Crystal; Symmetry; Case; Theory; Remark; Hole conductivity effective mass (directional harmonic mean) [m₀]
KLiTa2O6; R3m; -; LAK; doubtful; 1.992
Sb₂Se₂Te; -; two-dimensional (2D) nanosheet, +1.6% equibiaxial in-plane strain; PBE+D3(BJ); -; 0.500